DFT results

1. silver zinc oxide (Ag2ZnO4) (space group I41/a): r²SCAN + SOC (remark: The undoped crystal's own electrons and holes change the coefficient by 10 μV/K or more up to 10¹⁹ per cm³ at 900 K, and the second set's often at heavier doping and lower temperature too. Those values, of which some even have their sign reversed, hang on the gap, and on giving electrons and holes the same relaxation time. r2SCAN usually makes a gap too narrow. HSE06 gives these bands a gap of 2.18 eV) equilibrium electron-hole pair density of the undoped crystal at 600 K 5.7e+16 cm^-3, equilibrium electron-hole pair density of the undoped crystal at 900 K 3e+18 cm^-3
2. silver gold phosphide (AgAuP3) (space group C2/m): DFT (r2SCAN) frequency of the highest polar LO mode 462 cm⁻¹
3. yttrium fluoride (YF3) (space group Cmcm), at 300 K: DFT (r2SCAN) frequency ω at which the normalized cumulative κ_L of 100 nm grains reaches 50% 108 cm⁻¹, frequency ω at which the normalized cumulative κ_L of 100 nm grains reaches 90% 239 cm⁻¹
4. KGaH4 (space group Pnma): DFT (r2SCAN) lattice vibrational free energy at 50 K 131 meV atom⁻¹, lattice vibrational free energy at 100 K 128 meV atom⁻¹, lattice vibrational free energy at 200 K 116 meV atom⁻¹, lattice vibrational free energy at 298 K 98 meV atom⁻¹, lattice vibrational free energy at 600 K 16 meV atom⁻¹, lattice vibrational free energy at 1000 K -137 meV atom⁻¹